Ru<sub>2</sub>Cr (C2/m), +2.4% biaxial strain parallel to (001) / DFT-PBEsol / computed electronic band gap 0.00 eV
PbS2 (I4/mcm) / hybrid DFT (HSE06) / computed electronic band gap 0.56 eV
MgCdS2 (P4/mmm), on the lattice of MgCdSe2 / DFT (r2SCAN) / computed electronic band gap 0.72 eV
AlB2-type chromium diboride / HSEsol / computed electronic band gap 0.00 eV [experiment: band gap = 0 eV (a metal, no gap)]